Computed values

formula & system & functional & remark & r(Mo···C) of the scissile bond in the transition structure [Å] & C-H bond length in the transition state (forming bond) [Å] & ν_imag of the transition state (magnitude, slab frozen) [cm-1] & q_Bader(ads) at the TS [e] & zero-point energy correction to the forward activation energy [eV] \\
\hline
reaction MoH2(EtCp)2* + H* → MoH2(EtCp)* + EtCpH* on Mo(110) precovered with 9.1 H per nm² & 1.75 nm² cell, EtCpH: 1-ethylcyclopentadiene & rev-vdW-DF2 & the barrier may be too low, as DFT didn't follow the whole path; DFT didn't follow the whole path & 2.35 & 1.50 & 871 & -0.90 & 0.00 \\